With r2SCAN+rVV10, we obtain for AgF$_{4}$Li [#14] a heat of formation of -1.90 eV per atom.
With HSEsol, we obtain for HSSc [#129] a heat of formation of -1.51 eV per atom.
With r2SCAN, we obtain for CdF$_{4}$Fe [#141] a heat of formation of -2.37 eV per atom.
With r2SCAN+rVV10, we obtain for CuO$_{2}$Rb$_{5}$S [#123] a heat of formation of -1.18 eV per atom.
Calculations on Cs$_{2}$Np$_{2}$O$_{7}$ [#139] with r2SCAN yield a heat of formation of -2.77 eV per atom.
Calculations on Cl$_{6}$Mg$_{2}$Pb [#162] with HSEsol yield a heat of formation of -1.76 eV per atom.
With PBE, we obtain for PdSbTi [#216] a heat of formation of -0.48 eV per atom.
With PBE, we obtain for PbSe (lead selenide) [#129] a heat of formation of -0.39 eV per atom. Measurements on PbSe (Fm-3m) find a formation enthalpy of -99.6 kJ/mol.
Calculations on BRh$_{5}$ [#63] with r2SCAN yield a heat of formation of -0.10 eV per atom.
Calculations on Al$_{5}$LaPtTi$_{2}$ [#99] with r2SCAN yield a heat of formation of -0.67 eV per atom.
Calculations on Pt4AlSi [I41/amd] with r2SCAN yield a heat of formation of -0.86 eV per atom.
With r2SCAN+rVV10, we obtain for Cs2KScBr6 [I4/m] a heat of formation of -2.05 eV per atom.
With r2SCAN+rVV10, we obtain for Ca$_{2}$Mn$_{6}$P$_{6}$Sr [#148] a heat of formation of -0.97 eV per atom.
With PBE, we obtain for IrTiY [#129] a heat of formation of -0.71 eV per atom.
With r2SCAN, we obtain for Li4Mg3O5 [R-3m] a heat of formation of -2.45 eV per atom.
Calculations on CuLi$_{2}$Mn$_{3}$P$_{3}$ [#44] with r2SCAN yield a heat of formation of -0.59 eV per atom.
Calculations on Al$_{2}$CaGa$_{2}$ [#139] with PBE yield a heat of formation of -0.34 eV per atom.
With r2SCAN+rVV10, we obtain for Br$_{3}$I$_{3}$LaNa$_{3}$ [#146] a heat of formation of -1.74 eV per atom.
With r2SCAN, we obtain for BeMoO4 [C2221] a heat of formation of -2.36 eV per atom.
With r2SCAN+U, we obtain for CoLa$_{2}$NiO$_{6}$ [#14] a heat of formation of -2.51 eV per atom.
With PBE, we obtain for NdAuSn [P63mc] a heat of formation of -0.84 eV per atom.
Calculations on Co$_{2}$ReSi$_{2}$V [#44] with r2SCAN yield a heat of formation of -0.43 eV per atom.
With r2SCAN, we obtain for AlBiMg$_{2}$O$_{6}$ [#12] a heat of formation of -2.13 eV per atom.
Calculations on Pt$_{3}$Sb$_{2}$Ti$_{3}$Zn [#44] with r2SCAN yield a heat of formation of -0.86 eV per atom.